First-principles data

1. CsRbSnCl₆ (F4̄3m, No. 216): r2SCAN (remark: doubtful) hole mass (harmonic mean over directions) 1.737 m_e
2. Pb₃Cd₂S₃Te₂ (R3m, No. 160): PBEsol hole mass (harmonic mean over directions) 0.481 m_e
3. gamma-Ge₃N₄ (Fd3̄m, No. 227): PBE (remark: doubtful) hole mass (harmonic mean over directions) 0.777 m_e
4. Sc₂InY₃Al₆N₁₂ (P31m, No. 157): AM05 hole mass (harmonic mean over directions) 1.094 m_e
5. ordered Mg₀.₅Zn₀.₅SiO₃ (R3, No. 146): PBE (remark: doubtful) hole mass (harmonic mean over directions) 2.314 m_e
6. ordered Ga₀.₄Al₀.₆P₀.₄As₀.₆ (Imm2, No. 44): PBE hole mass (harmonic mean over directions) 0.336 m_e
7. BaSr₂Ti₃O₉ (P3̄m1, No. 164): LDA (remark: doubtful) hole mass (harmonic mean over directions) 1.103 m_e
8. Ba2Sr2Hf3ZrO12 (P4mm): PBEsol (remark: doubtful) hole mass (harmonic mean over directions) 1.189 m_e
9. SnGeSi₄O₁₂ (C2, No. 5): r²SCAN+D3(BJ)-ATM (remark: doubtful) hole mass (harmonic mean over directions) 3.732 m_e
10. ordered BiSbSe₀.₅S₀.₅Te₂ (Cm, No. 8), isolated sheet, 1 ML: optB88-vdW hole mass (harmonic mean over directions) 0.472 m_e
11. In₅GaAs₂P₄ (Pm, No. 6): WC hole mass (harmonic mean over directions) 0.091 m_e
12. ordered Mg₀.₄Hg₀.₂Zn₀.₄Te (R3m, No. 160): PBEsol+D3(BJ) hole mass (harmonic mean over directions) 0.222 m_e
13. ScSnGeSbSeS4 (P3m1): rVV10 hole mass (harmonic mean over directions) 0.748 m_e, energy of mixing from ScSnGeSbSe5 and ScSnGeSbS5 in the P3m1 structure 25.87 meV/atom
14. ScInAlGaO₆ (R3, No. 146): LDA (remark: doubtful) hole mass (harmonic mean over directions) 1.877 m_e
15. YSc4AlInN7 (Cm): PBEsol hole mass (harmonic mean over directions) 0.448 m_e, energy of mixing from YSc4In2N7 and YSc4Al2N7 in the Cm structure 8.579 meV/atom
16. ordered InTe₀.₅Se₀.₅ (Cm, No. 8), isolated sheet, 1 ML: rev-vdW-DF2 (remark: doubtful) hole mass (harmonic mean over directions) 5.482 m_e
17. SnGe₂Si₂₁ (Cm, No. 8): PBEsol (remark: doubtful: the gap is so narrow that the bands may be inverted) hole mass (harmonic mean over directions) 0.241 m_e
18. ordered MoS₁.₅Te₀.₅ (Cm, No. 8): PBE+D3(BJ) hole mass (harmonic mean over directions) 0.949 m_e
19. ordered Mg₀.₅Zn₀.₅Se (P3m1, No. 156): GLLB-SC hole mass (harmonic mean over directions) 0.422 m_e
20. LaGe₂NbO₈ (I4̄m2, No. 119): PBEsol (remark: doubtful) hole mass (harmonic mean over directions) 0.835 m_e
21. r-BN: LDA hole mass (harmonic mean over directions) 0.891 m_e
22. Zr₂SnPtS₈ (C2/m, No. 12), isolated sheet, 1 ML: optB88-vdW (remark: doubtful) hole mass (harmonic mean over directions) 0.600 m_e
23. Hf₂TiSi₃C₆ (P31m, No. 157): PBE hole mass (harmonic mean over directions) 0.889 m_e, shear modulus (Hill average) 69.66 GPa, Young's modulus (Hill average) 183.6 GPa, highest zone-centre vibration of the computed cell 772.4 cm⁻¹, energy of mixing from HfSiC2 and TiSiC2 in the P3m1 structure -5.028 meV/atom, Poisson's ratio (Hill average) 0.318
24. ordered In₀.₇₅Ga₀.₂₅Te (Pm, No. 6), isolated sheet, 1 ML: r²SCAN+D3(BJ) hole mass (harmonic mean over directions) 3.054 m_e